{"compound": "ZnO", "system": "(Cu_Zn + Al_Zn) complex, charge +1, spin 1/2, about Cs symmetry, nucleus: Zn with 4 O at 1.96 to 1.97 Å, 3.28 Å from the atom with the most spin, mean of 2 alike", "method": "HSE06", "quadrupole coupling eQVzz/h of ⁶⁷Zn [MHz]": 2.51, "field-gradient asymmetry η": 0.89, "net spin on the atom (in its Voronoi cell) [electrons]": -0.001}